Simulation summary

## rupture of the silicon–carbon bond of the low-k organosilicate model compound Si(OH)3-CH3 by the HF2⁻ anion in an aqueous medium, no further explicit waters, etchant at 1 mol/L, associative path
r²SCAN-D4/SMD//B3LYP-D4 results
remark: this method missed its lab check; with so few waters the separated reactants lie too high, so the etchant seems too reactive
Gibbs free energy of the reactant complex relative to the separated reactants at 25 °C: -12.0 kJ mol⁻¹
free energy of the Si–F bond-forming transition state TS1 relative to the isolated reactants at 25 °C: 51.7 kJ mol⁻¹
free energy of the adduct intermediate relative to the isolated reactants at 25 °C: 24.5 kJ mol⁻¹
ΔG(isolated reactants → transition state 2) for Si–C cleavage accompanied by H transfer at 25 °C: 123.0 kJ mol⁻¹
product-complex free energy at 25 °C, referenced to the free reactants: -116.3 kJ mol⁻¹

## Si-N bond breaking by OH⁻(aq) in SiBN modeled as a SiF3-NHBH2 cluster, 3 further explicit waters, etchant at 1 mol/L, associative path
LC-ωPBE-D3(BJ)/SMD//B3LYP-D4 results
remark: this method missed its lab check
Gibbs free energy of the reactant complex relative to the separated reactants at 25 °C: 34.3 kJ mol⁻¹
Gibbs free energy difference ΔG at 25 °C of transition state 1 (Si-O formation accompanied by H transfer) with respect to the sum of the isolated reactants: 43.3 kJ mol⁻¹
free energy of the adduct intermediate relative to the isolated reactants at 25 °C: -70.8 kJ mol⁻¹
G(TS2) − ΣG(isolated reactants) for Si–N bond breaking with 2 H transfers at 25 °C: 22.8 kJ mol⁻¹
product-complex free energy at 25 °C, referenced to the free reactants: -117.4 kJ mol⁻¹

## aqueous-phase Si–O bond cleavage by H2O, aided by H3PO4, in the SiO_xN_y model cluster Si(OH)3-OSi(NH2)3, 3 further explicit waters, etchant at 1 mol/L, associative path
LC-ωPBE-D3(BJ)/SMD//B3LYP-D4 results
remark: this method missed its lab check
Gibbs free energy of the reactant complex relative to the separated reactants at 25 °C: -22.7 kJ mol⁻¹
ΔG(separated reactants → TS1) for Si-O formation with 2 H transfers at 25 °C: 33.6 kJ mol⁻¹
Gibbs free energy at 25 °C of adduct intermediate Int1 referenced to the infinitely separated reactants: 28.8 kJ mol⁻¹
Gibbs free energy of the second intermediate (adduct) relative to the separated reactants at 25 °C: 58.5 kJ mol⁻¹
product-complex free energy at 25 °C, referenced to the free reactants: -11.8 kJ mol⁻¹

## Si–N bond cleavage by F⁻ in the silicon nitride cluster model SiF3-N(SiH3)2 in aqueous solution, no further explicit waters, etchant at 1 mol/L, associative path
ωB97M-V/C-PCM//B3LYP-D4 results
remark: this method missed its lab check; with so few waters the separated reactants lie too high, so the etchant seems too reactive
Gibbs free energy of the reactant complex relative to the separated reactants at 25 °C: 19.1 kJ mol⁻¹
free energy of the Si–F bond-forming transition state TS1 relative to the isolated reactants at 25 °C: 24.0 kJ mol⁻¹
free energy of the adduct intermediate relative to the isolated reactants at 25 °C: -116.9 kJ mol⁻¹
product-complex free energy at 25 °C, referenced to the free reactants: 47.9 kJ mol⁻¹

## Si-O bond breaking by HF2⁻(aq) in a cluster model of hydrogen silsesquioxane (SiH(OSiH3)2-OSiH3), 3 further explicit waters, etchant at 1 mol/L, associative path
r²SCAN-D4/SMD//B3LYP-D4 results
remark: this method missed its lab check
Gibbs free energy of the reactant complex relative to the separated reactants at 25 °C: 34.6 kJ mol⁻¹
Gibbs free energy at 25 °C of adduct intermediate Int1 referenced to the infinitely separated reactants: 33.7 kJ mol⁻¹
TS2 free energy vs. free reactants (2 H transfers, 25 °C): 42.3 kJ mol⁻¹
Gibbs free energy of the second intermediate (adduct) relative to the separated reactants at 25 °C: 34.3 kJ mol⁻¹
ΔG(INT3, adduct) vs. separated reactants at 25 °C: 39.9 kJ mol⁻¹
TS3 free energy vs. free reactants (Si-O bond rupture, 25 °C): 45.2 kJ mol⁻¹

## the aqueous cleavage of the Si-N bond of SiF3-NHSiH3 (a cluster model of silicon nitride) by water, no further explicit waters, etchant at 1 mol/L, associative path
DLPNO-CCSD(T)/CBS//B3LYP-D4 plus ωB97M-V/SMD solvation results
remark: this method missed its lab check
Gibbs free energy of the reactant complex relative to the separated reactants at 25 °C: 18.0 kJ mol⁻¹
Gibbs free energy difference ΔG at 25 °C of transition state 1 (Si-O formation accompanied by H transfer) with respect to the sum of the isolated reactants: 116.0 kJ mol⁻¹
free energy of the adduct intermediate relative to the isolated reactants at 25 °C: -18.7 kJ mol⁻¹
free energy of the second transition state (Si–N bond breaking) relative to the isolated reactants at 25 °C: -3.5 kJ mol⁻¹
product-complex free energy at 25 °C, referenced to the free reactants: -12.7 kJ mol⁻¹

## aqueous cleavage of the Si-O bond of Si-OH at a corner of the cube Si8O12, whose other corners bear H (a cluster model of SiO2) by acid hydrolysis with H3O⁺, 3 further explicit waters, etchant at 1 mol/L, associative path
ωB97M-V/C-PCM//B3LYP-D4 results
remark: this method missed its lab check; probably too high, as the hydronium must stay beside the bond
Gibbs free energy of the reactant complex relative to the separated reactants at 25 °C: 43.5 kJ mol⁻¹
ΔG(separated reactants → TS1) for Si-O formation with 2 H transfers at 25 °C: 87.8 kJ mol⁻¹
free energy of the adduct intermediate relative to the isolated reactants at 25 °C: 85.3 kJ mol⁻¹
G(TS2) − ΣG(isolated reactants) for Si–O bond breaking with 2 H transfers at 25 °C: 93.2 kJ mol⁻¹
product-complex free energy at 25 °C, referenced to the free reactants: 41.9 kJ mol⁻¹

## the aqueous cleavage of the Mo-O bond of MoO2(OH)-OMoO2OH (a cluster model of MoO3) by oxalic acid, 3 further explicit waters, etchant at 1 mol/L, a path on which the metal first binds the new group
ωB97M-V/SMD//B3LYP-D4 results
remark: this method missed its lab check; includes the metal's uptake of water; the metal may hold too few waters; forms with a further bridge, which can be much lower, were left out
Gibbs free energy of the reactant complex relative to the separated reactants at 25 °C: 11.5 kJ mol⁻¹
free energy of the Mo–O bond-forming transition state TS1 relative to the isolated reactants at 25 °C: 25.9 kJ mol⁻¹
Gibbs free energy of the first intermediate (bond intact, new non-water ligand on the metal) relative to the separated reactants at 25 °C: -14.0 kJ mol⁻¹
second-intermediate free energy referenced to the free reactants (bond not yet broken, entering group other than water bonded to the metal, 25 °C): -29.0 kJ mol⁻¹
TS3 free energy vs. free reactants (Mo-O bond rupture, 25 °C): 2.9 kJ mol⁻¹
product-complex free energy at 25 °C, referenced to the free reactants: -9.0 kJ mol⁻¹

## breaking of the gallium-oxygen (Ga-O) bond of the Ga2O3 model cluster Ga(OH)2(H2O)-OGa(OH)2(H2O) by ethanedioic acid in water, 3 further explicit waters, etchant at 1 mol/L, a path on which the metal first binds the new group
r²SCAN-D4/SMD//B3LYP-D4 results
remark: this method missed its lab check; includes the metal's uptake of water; the metal may hold too few waters; forms with a further bridge, which can be much lower, were left out
Gibbs free energy of the reactant complex relative to the separated reactants at 25 °C: -38.1 kJ mol⁻¹
free energy of the Ga–O bond-forming transition state TS1 relative to the isolated reactants at 25 °C: -30.0 kJ mol⁻¹
Gibbs free energy of the first intermediate (bond intact, new non-water ligand on the metal) relative to the separated reactants at 25 °C: -54.8 kJ mol⁻¹
product-complex free energy at 25 °C, referenced to the free reactants: -79.3 kJ mol⁻¹

## scission of the Si–O bond of Si(CH2OH)(OH)2-OSiH3, a cluster model of a low-κ film or a silane monolayer, by HF together with H3O⁺ in water, 3 further explicit waters, etchant at 1 mol/L, its parts already together, associative path
ωB97M-V/SMD//B3LYP-D4 results
remark: this method missed its lab check
Gibbs free energy of the reactant complex relative to the separated reactants at 25 °C: 11.7 kJ mol⁻¹
Gibbs free energy difference ΔG at 25 °C of transition state 1 (Si-F formation accompanied by H transfer) with respect to the sum of the isolated reactants: 47.3 kJ mol⁻¹
Gibbs free energy at 25 °C of adduct intermediate Int1 referenced to the infinitely separated reactants: 40.6 kJ mol⁻¹
Gibbs free energy of the second intermediate (adduct) relative to the separated reactants at 25 °C: 24.0 kJ mol⁻¹
product-complex free energy at 25 °C, referenced to the free reactants: 8.8 kJ mol⁻¹

## the aqueous cleavage of the Ge-Ge bond of Ge(GeH3)(OH)2-GeH3 (a cluster model of germanium) by OH⁻, 2 further explicit waters, etchant at 1 mol/L, associative path
LC-ωPBE-D3(BJ)/SMD//B3LYP-D4 results
remark: this method missed its lab check
Gibbs free energy of the reactant complex relative to the separated reactants at 25 °C: -1.8 kJ mol⁻¹
free energy of the Ge–O bond-forming transition state TS1 relative to the isolated reactants at 25 °C: 30.3 kJ mol⁻¹
Gibbs free energy at 25 °C of adduct intermediate Int1 referenced to the infinitely separated reactants: 26.9 kJ mol⁻¹
G(TS2) − G(separated reactants) for the Ge–Ge bond-breaking step at 25 °C: 58.2 kJ mol⁻¹
Gibbs free energy of the second intermediate (bond cleaved, new group on the central atom) relative to the separated reactants at 25 °C: 61.5 kJ mol⁻¹
Gibbs free energy change at 25 °C from the isolated reactants to the third transition state (transfer of hydrogen): 68.6 kJ mol⁻¹

## the aqueous cleavage of the Mo-O bond of MoO2(OH)-OMoO2OH (a cluster model of MoO3) by acid hydrolysis with H3O⁺, 6 further explicit waters, etchant at 1 mol/L, hydrolysis
LC-ωPBE-D3(BJ)/SMD//B3LYP-D4 results
remark: this method missed its lab check; includes the metal's uptake of water; the metal may hold too few waters; forms with a further bridge, which can be much lower, were left out
Gibbs free energy of the reactant complex relative to the separated reactants at 25 °C: -3.5 kJ mol⁻¹
ΔG(separated reactants → TS) at 25 °C for Mo–O rupture: 33.0 kJ mol⁻¹
product-complex free energy at 25 °C, referenced to the free reactants: 24.6 kJ mol⁻¹

## OH⁻ etching of the B–N bond of B(NH2)2–NHB(NH2)2 in water, a cluster representation of boron nitride, 3 further explicit waters, etchant at 1 mol/L, associative path
r²SCAN-D4/SMD//B3LYP-D4 results
remark: this method missed its lab check
Gibbs free energy of the reactant complex relative to the separated reactants at 25 °C: 26.4 kJ mol⁻¹
free energy of the B–O bond-forming transition state TS1 relative to the isolated reactants at 25 °C: 92.4 kJ mol⁻¹
Gibbs free energy at 25 °C of adduct intermediate Int1 referenced to the infinitely separated reactants: 51.7 kJ mol⁻¹
Gibbs free energy of the second transition state (H transfer) relative to the separated reactants at 25 °C: 63.5 kJ mol⁻¹
Gibbs free energy of the second intermediate (adduct) relative to the separated reactants at 25 °C: 62.6 kJ mol⁻¹
TS3 free energy vs. free reactants (B-N bond rupture, 25 °C): 66.8 kJ mol⁻¹

## aqueous reaction Si(OH)F2-OH + H2F3⁻ (Si–O bond scission), 3 further explicit waters, etchant at 1 mol/L, associative path
DLPNO-CCSD(T)/CBS//B3LYP-D4 plus ωB97M-V/SMD solvation results
remark: this method missed its lab check
Gibbs free energy of the reactant complex relative to the separated reactants at 25 °C: 9.7 kJ mol⁻¹
Gibbs free energy difference ΔG at 25 °C of transition state 1 (Si-F formation accompanied by H transfer) with respect to the sum of the isolated reactants: 34.0 kJ mol⁻¹
Gibbs free energy at 25 °C of adduct intermediate Int1 referenced to the infinitely separated reactants: -5.7 kJ mol⁻¹
Gibbs free energy of the second transition state (H transfer) relative to the separated reactants at 25 °C: 12.9 kJ mol⁻¹
Gibbs free energy of the second intermediate (adduct) relative to the separated reactants at 25 °C: -0.5 kJ mol⁻¹
TS3 free energy vs. free reactants (Si-O bond rupture, 25 °C): 16.0 kJ mol⁻¹

## the aqueous cleavage of the Zr-O bond of Zr(OH)3-OZr(OH)3 (a cluster model of ZrO2) by OH⁻, 6 further explicit waters, etchant at 1 mol/L, hydrolysis
ωB97M-V/SMD//B3LYP-D4 results
remark: this method missed its lab check; includes the metal's uptake of water; the metal may hold too few waters; forms with a further bridge, which can be much lower, were left out
Gibbs free energy of the reactant complex relative to the separated reactants at 25 °C: -133.7 kJ mol⁻¹
ΔG(separated reactants → TS) at 25 °C for Zr–O rupture: -85.8 kJ mol⁻¹
product-complex free energy at 25 °C, referenced to the free reactants: -113.1 kJ mol⁻¹

## Si-O bond breaking by HF(aq) in SiO2 modeled as a SiF3-OSi(OH)3 cluster, no further explicit waters, etchant at 1 mol/L, associative path
ωB97M-V/C-PCM//B3LYP-D4 results
remark: this method missed its lab check
Gibbs free energy of the reactant complex relative to the separated reactants at 25 °C: 10.5 kJ mol⁻¹
Gibbs free energy difference ΔG at 25 °C of transition state 1 (Si-F formation accompanied by H transfer) with respect to the sum of the isolated reactants: 105.2 kJ mol⁻¹
free energy of the adduct intermediate relative to the isolated reactants at 25 °C: 21.2 kJ mol⁻¹
product-complex free energy at 25 °C, referenced to the free reactants: 20.7 kJ mol⁻¹

## SiH(SiH3)2-H + HF (Si-H cleavage in water, Si cluster model), 4 further explicit waters, etchant at 1 mol/L, associative path
DLPNO-CCSD(T)/CBS//B3LYP-D4 plus ωB97M-V/SMD solvation results
remark: this method missed its lab check
Gibbs free energy of the reactant complex relative to the separated reactants at 25 °C: 34.3 kJ mol⁻¹
free energy of the adduct intermediate relative to the isolated reactants at 25 °C: 92.3 kJ mol⁻¹
Gibbs free energy of TS2 (Si–H cleavage and 2 H transfers) relative to the separated reactants at 25 °C: 101.5 kJ mol⁻¹
product-complex free energy at 25 °C, referenced to the free reactants: -24.2 kJ mol⁻¹

## rupture of the Si–O linkage of Si(CH2Cl)(CH3)2–OSiH3 by aqueous F⁻, as a cluster model of a silylated oxide or low-k film, 3 further explicit waters, etchant at 1 mol/L, associative path
LC-ωPBE-D3(BJ)/SMD//B3LYP-D4 results
remark: this method missed its lab check
Gibbs free energy of the reactant complex relative to the separated reactants at 25 °C: 37.4 kJ mol⁻¹
free energy of the Si–F bond-forming transition state TS1 relative to the isolated reactants at 25 °C: 90.7 kJ mol⁻¹
free energy of the adduct intermediate relative to the isolated reactants at 25 °C: 79.1 kJ mol⁻¹
free energy of the second transition state (Si–O bond breaking) relative to the isolated reactants at 25 °C: 93.8 kJ mol⁻¹
product-complex free energy at 25 °C, referenced to the free reactants: 76.1 kJ mol⁻¹

## aqueous-phase hydrolysis of the Si-O linkage by H3O⁺ in the Si(OH)3-OSiH3 cluster representing SiO2, 6 further explicit waters, etchant at 1 mol/L, associative path
ωB97M-V/SMD//B3LYP-D4 results
remark: this method missed its lab check; probably too high, as the hydronium must stay beside the bond
Gibbs free energy of the reactant complex relative to the separated reactants at 25 °C: 19.3 kJ mol⁻¹
free energy of the Si–O bond-forming transition state TS1 relative to the isolated reactants at 25 °C: 59.0 kJ mol⁻¹
free energy of the adduct intermediate relative to the isolated reactants at 25 °C: 54.9 kJ mol⁻¹
G(TS2) − ΣG(isolated reactants) for Si–O bond breaking with 2 H transfers at 25 °C: 72.9 kJ mol⁻¹
product-complex free energy at 25 °C, referenced to the free reactants: 36.6 kJ mol⁻¹

## Ga-O bond breaking by HF2⁻(aq) in Ga2O3 modeled as a GaCl2(H2O)-OGa(OH)2(H2O) cluster, 3 further explicit waters, etchant at 1 mol/L, a path on which the metal first binds the new group
ωB97M-V/SMD//B3LYP-D4 results
remark: this method missed its lab check; includes the metal's uptake of water; the metal may hold too few waters; forms with a further bridge, which can be much lower, were left out
Gibbs free energy of the reactant complex relative to the separated reactants at 25 °C: -2.2 kJ mol⁻¹
free energy of the Ga–F bond-forming transition state TS1 relative to the isolated reactants at 25 °C: 8.5 kJ mol⁻¹
Gibbs free energy of the first intermediate (bond intact, new non-water ligand on the metal) relative to the separated reactants at 25 °C: -26.8 kJ mol⁻¹
ΔG‡ of TS2 (Ga–F bond making with H transfer, 25 °C) measured from the separated reactants: -5.1 kJ mol⁻¹
second-intermediate free energy referenced to the free reactants (bond not yet broken, entering group other than water bonded to the metal, 25 °C): -36.4 kJ mol⁻¹
TS3 free energy vs. free reactants (Ga-O bond rupture, 25 °C): -6.9 kJ mol⁻¹

## aqueous cleavage of the Si-O bond of Si(OH)-O at a bridgehead of the cage Si(OSiH2O)3SiH (a cluster model of SiO2) by water (helped by H3PO4), 3 further explicit waters, etchant at 1 mol/L, associative path
ωB97M-V/C-PCM//B3LYP-D4 results
remark: this method missed its lab check
Gibbs free energy of the reactant complex relative to the separated reactants at 25 °C: 27.3 kJ mol⁻¹
Gibbs free energy difference ΔG at 25 °C of transition state 1 (Si-O formation accompanied by H transfer) with respect to the sum of the isolated reactants: 103.5 kJ mol⁻¹
free energy of the adduct intermediate relative to the isolated reactants at 25 °C: 94.8 kJ mol⁻¹
free energy of the second transition state (Si–O bond breaking and hydrogen transfer) with respect to the isolated reactants at 25 °C: 90.0 kJ mol⁻¹
product-complex free energy at 25 °C, referenced to the free reactants: 27.3 kJ mol⁻¹

## aqueous-phase attack of the OH⁻ ion that cleaves the Si–N bond of SiF3-NHSi(NH2)3 (a cluster representing silicon nitride), 3 further explicit waters, etchant at 1 mol/L, associative path
ωB97M-V/SMD//B3LYP-D4 results
remark: this method missed its lab check
Gibbs free energy of the reactant complex relative to the separated reactants at 25 °C: 19.3 kJ mol⁻¹
Gibbs free energy difference ΔG at 25 °C of transition state 1 (Si-O formation accompanied by H transfer) with respect to the sum of the isolated reactants: 32.9 kJ mol⁻¹
Gibbs free energy at 25 °C of adduct intermediate Int1 referenced to the infinitely separated reactants: -67.4 kJ mol⁻¹
Gibbs free energy of the second transition state (H transfer) relative to the separated reactants at 25 °C: -3.8 kJ mol⁻¹
Gibbs free energy of the second intermediate (adduct) relative to the separated reactants at 25 °C: -14.3 kJ mol⁻¹
ΔG(INT3, adduct) vs. separated reactants at 25 °C: -30.9 kJ mol⁻¹

## H2O2/HCl-mediated oxidation of the Ge-Ge bond of Ge(OH)3-GeH3 (cluster model for Ge) in water, 3 further explicit waters, etchant at 1 mol/L, its parts already together, multistep oxidation
PBE0-D3(BJ)/SMD//B3LYP-D4 results
remark: this method missed its lab check
Gibbs free energy of the reactant complex relative to the separated reactants at 25 °C: 10.8 kJ mol⁻¹
ΔG‡ of the first step (concerted Ge–Cl formation and Ge–Ge cleavage) measured from the separated reactants at 25 °C: 52.6 kJ mol⁻¹
G(intermediate) − G(separated reactants) at 25 °C (bond cleaved, no new bond in its place): 42.2 kJ mol⁻¹
Gibbs energy of the second transition state relative to the separated reactants (2 Ge-O bonds form, Ge-Cl breaks and O-O breaks, 25 °C): 112.5 kJ/mol
product-complex free energy at 25 °C, referenced to the free reactants: -350.6 kJ mol⁻¹

## Si-Si cleavage step of SiGe etching by aqueous HF (modeled with the Si(OH)3-Si(SiH3)2GeH3 cluster), 3 further explicit waters, etchant at 1 mol/L, associative path
ωB97M-V/C-PCM//B3LYP-D4 results
remark: this method missed its lab check
Gibbs free energy of the reactant complex relative to the separated reactants at 25 °C: 31.8 kJ mol⁻¹
free energy of the Si–F bond-forming transition state TS1 relative to the isolated reactants at 25 °C: 61.7 kJ mol⁻¹
Gibbs free energy at 25 °C of adduct intermediate Int1 referenced to the infinitely separated reactants: 40.5 kJ mol⁻¹
G(TS2) − G(separated reactants) for the Si–Si bond-breaking step at 25 °C: 60.2 kJ mol⁻¹
Gibbs free energy of the second intermediate (bond cleaved, new group on the central atom) relative to the separated reactants at 25 °C: 43.3 kJ mol⁻¹
product-complex free energy at 25 °C, referenced to the free reactants: -93.5 kJ mol⁻¹

## Ge–Ge bond scission in the Ge model cluster Ge(GeH3)(OH)2–GeH3 by F⁻(aq), 4 further explicit waters, etchant at 1 mol/L, associative path
r²SCAN-D4/SMD//B3LYP-D4 results
remark: this method missed its lab check
Gibbs free energy of the reactant complex relative to the separated reactants at 25 °C: 12.5 kJ mol⁻¹
free energy of the Ge–F bond-forming transition state TS1 relative to the isolated reactants at 25 °C: 39.9 kJ mol⁻¹
Gibbs free energy at 25 °C of adduct intermediate Int1 referenced to the infinitely separated reactants: 30.7 kJ mol⁻¹
G(TS2) − G(separated reactants) for the Ge–Ge bond-breaking step at 25 °C: 97.4 kJ mol⁻¹
Gibbs free energy of the second intermediate (bond cleaved, new group on the central atom) relative to the separated reactants at 25 °C: 88.4 kJ mol⁻¹
Gibbs free energy change at 25 °C from the isolated reactants to the third transition state (transfer of hydrogen): 89.5 kJ mol⁻¹

## the aqueous cleavage of the Hf-O bond of Hf(OH)3-OHf(OH)3 (a cluster model of HfO2) by HF, 4 further explicit waters, etchant at 1 mol/L, a path on which the metal first binds the new group
PBE0-D3(BJ)/SMD//B3LYP-D4 results
remark: this method missed its lab check; includes the metal's uptake of water; the metal may hold too few waters; forms with a further bridge, which can be much lower, were left out
Gibbs free energy of the reactant complex relative to the separated reactants at 25 °C: -90.2 kJ mol⁻¹
free energy of the Hf–F bond-forming transition state TS1 relative to the isolated reactants at 25 °C: -57.1 kJ mol⁻¹
Gibbs free energy of the first intermediate (bond intact, new non-water ligand on the metal) relative to the separated reactants at 25 °C: -129.0 kJ mol⁻¹
TS2 free energy vs. free reactants (2 H transfers, 25 °C): -82.2 kJ mol⁻¹
second-intermediate free energy referenced to the free reactants (bond not yet broken, entering group other than water bonded to the metal, 25 °C): -82.7 kJ mol⁻¹
TS3 free energy vs. free reactants (Hf-O bond rupture, 25 °C): -80.6 kJ mol⁻¹

## aqueous Ga-N scission with the HF/H3O⁺ pair as the etchant (GaF2(H2O)-NHGa(OH)2(H2O) cluster for GaN), 3 further explicit waters, etchant at 1 mol/L, its parts already together, a path on which the metal first binds the new group
ωB97M-V/C-PCM//B3LYP-D4 results
remark: this method missed its lab check; includes the metal's uptake of water; the metal may hold too few waters; forms with a further bridge, which can be much lower, were left out
Gibbs free energy of the reactant complex relative to the separated reactants at 25 °C: -41.0 kJ mol⁻¹
Gibbs free energy difference ΔG at 25 °C of transition state 1 (Ga-F formation accompanied by H transfer) with respect to the sum of the isolated reactants: -48.4 kJ mol⁻¹
Gibbs free energy of the intermediate (bond intact, new non-water ligand on the metal) relative to the separated reactants at 25 °C: -53.7 kJ mol⁻¹
free energy of the second transition state (Ga–N bond breaking and hydrogen transfer) with respect to the isolated reactants at 25 °C: -6.5 kJ mol⁻¹
product-complex free energy at 25 °C, referenced to the free reactants: -100.2 kJ mol⁻¹

## breaking of the boron–oxygen bond of B(OH)F–OSi(OH)3, a molecular model of borosilicate glass, by H3PO4 together with the H3O⁺ ion in water, 3 further explicit waters, etchant at 1 mol/L, its parts already together, associative path
PBE0-D3(BJ)/SMD//B3LYP-D4 results
remark: this method missed its lab check
Gibbs free energy of the reactant complex relative to the separated reactants at 25 °C: 16.2 kJ mol⁻¹
free energy of the B–O bond-forming transition state TS1 relative to the isolated reactants at 25 °C: 38.3 kJ mol⁻¹
free energy of the adduct intermediate relative to the isolated reactants at 25 °C: 17.5 kJ mol⁻¹
free energy of the second transition state (B–O bond breaking and hydrogen transfer) with respect to the isolated reactants at 25 °C: 52.9 kJ mol⁻¹
product-complex free energy at 25 °C, referenced to the free reactants: 33.2 kJ mol⁻¹

## HF2⁻-mediated Si-Si bond rupture of Si(OH)3-SiH2BH3⁻ in aqueous solution, a cluster model of p-type (B-doped) Si, 3 further explicit waters, etchant at 1 mol/L, associative path
LC-ωPBE-D3(BJ)/SMD//B3LYP-D4 results
remark: this method missed its lab check; continuum solvation is poor at so high a charge
Gibbs free energy of the reactant complex relative to the separated reactants at 25 °C: 20.2 kJ mol⁻¹
free energy of the Si–F bond-forming transition state TS1 relative to the isolated reactants at 25 °C: 68.6 kJ mol⁻¹
free energy of the adduct intermediate relative to the isolated reactants at 25 °C: 56.4 kJ mol⁻¹
G(TS2) − G(separated reactants) for Si–Si cleavage with H transfer at 25 °C: 147.6 kJ mol⁻¹
product-complex free energy at 25 °C, referenced to the free reactants: -94.9 kJ mol⁻¹

## breaking of the Ge-O bond in a cluster model of SiGe oxide, Ge(OH)3-OSiH3, on reaction with H3PO4 in the aqueous phase, 1 further explicit water, etchant at 1 mol/L, associative path
LC-ωPBE-D3(BJ)/SMD//B3LYP-D4 results
remark: this method missed its lab check
Gibbs free energy of the reactant complex relative to the separated reactants at 25 °C: 15.0 kJ mol⁻¹
free energy of the Ge–O bond-forming transition state TS1 relative to the isolated reactants at 25 °C: 25.8 kJ mol⁻¹
Gibbs free energy at 25 °C of adduct intermediate Int1 referenced to the infinitely separated reactants: 17.0 kJ mol⁻¹
Gibbs free energy of the second transition state (H transfer) relative to the separated reactants at 25 °C: 42.2 kJ mol⁻¹
Gibbs free energy of the second intermediate (adduct) relative to the separated reactants at 25 °C: 34.4 kJ mol⁻¹
TS3 free energy vs. free reactants (Ge-O bond rupture, 25 °C): 38.9 kJ mol⁻¹

## In-O bond breaking by HF(aq) in In2O3 modeled as an In(OH)2(H2O)-OIn(OH)2(H2O) cluster, 3 further explicit waters, etchant at 1 mol/L, a path on which the metal first binds the new group
ωB97M-V/C-PCM//B3LYP-D4 results
remark: this method missed its lab check; includes the metal's uptake of water; the metal may hold too few waters; forms with a further bridge, which can be much lower, were left out
Gibbs free energy of the reactant complex relative to the separated reactants at 25 °C: -92.6 kJ mol⁻¹
free energy of the In–F bond-forming transition state TS1 relative to the isolated reactants at 25 °C: -64.8 kJ mol⁻¹
free energy of the second transition state (In–O bond breaking) relative to the isolated reactants at 25 °C: -70.6 kJ mol⁻¹
product-complex free energy at 25 °C, referenced to the free reactants: -81.0 kJ mol⁻¹

## aqueous-phase attack of the HF2⁻ ion that cleaves the Si–N bond of Si(OH)3-NH2 (a cluster representing silicon nitride), 1 further explicit water, etchant at 1 mol/L, associative path
ωB97M-V/SMD//B3LYP-D4 results
remark: this method missed its lab check; with so few waters the separated reactants lie too high, so the etchant seems too reactive
Gibbs free energy of the reactant complex relative to the separated reactants at 25 °C: 7.3 kJ mol⁻¹
Gibbs free energy difference ΔG at 25 °C of transition state 1 (Si-F formation accompanied by H transfer) with respect to the sum of the isolated reactants: 47.1 kJ mol⁻¹
Gibbs free energy at 25 °C of adduct intermediate Int1 referenced to the infinitely separated reactants: 24.2 kJ mol⁻¹
TS2 free energy vs. free reactants (2 H transfers, 25 °C): 43.0 kJ mol⁻¹
Gibbs free energy of the second intermediate (adduct) relative to the separated reactants at 25 °C: -19.2 kJ mol⁻¹
TS3 free energy vs. free reactants (Si-N bond rupture, 25 °C): -7.7 kJ mol⁻¹